CsScTe2 (R-3m) by r2SCAN+rVV10 → direction-averaged CLTE at 300 K (full QHA with r2SCAN) 16.3 ×10⁻⁶ K⁻¹, fraction of the positive contribution to thermal expansion canceled by modes with negative Grüneisen parameters at 300 K (r2SCAN) 0.00 %